Simulation summary

crystal; case; functional; remark; harmonic wavenumber [cm-1]
α-cristobalite SiO2(101) with 4.9 single silanols per nm²; "band of the bend of OH bonded to Si (mixed with the Si-O stretch of OH bonded to Si; motion of the slab's own bonds; the higher in wavenumber of 2 such; one mode per cell) at the reacting site after the step Mo(CO)6 → Mo(CO)5* + CO, 1.6 nm² cell"; rev-vdW-DF2; "such values missed their lab check in r2SCAN+rVV10; the product may have lower forms"; 963